First-principles data

Calculations on Ta interstitial in a-Si2N2O (net charge +1, Fermi energy at midgap, cell average over ground-state sites) with HSE06 on r²SCAN geometries (remark: not checked against measurements; a learned potential made the glass; the guest binds to a flaw of the glass in some cells; the glass settled further in some cells) yield a solution energy relative to an isolated Ta atom of -5.78 eV.